{"compound": "Pb3S2Se", "space_group": "Immm", "system": "(001) surface, 12.7 Å film", "method": "HISS", "computed VBM–CBM gap [eV]": 1.8}